According to B2GP-PLYP-D3(BJ)//ωB97X-D3(BJ), the gas-phase ion-pair formation e⁻ + PhCF3 → C7H4F3⁺ (SMILES FC(F)(F)c1[c]cccc1) + H⁻ + e⁻ (parent molecule: trifluoromethylbenzene) (remark: not checked against measurements) has a 0 K thermochemical threshold energy of 13.05 eV. At the r2SCAN on HSE06 geometries level, a substitutional P impurity at the Si site complexed with a native O interstitial in alpha-quartz SiO2 (charge 0, spin 1/2, about C2 symmetry, nucleus: Si with 4 O at 1.61 to 1.62 Å, 3.2 Å from the atom with the most spin, mean of 2 alike) shows a N↑ − N↓ in the atom's Voronoi cell of -0.001 electrons.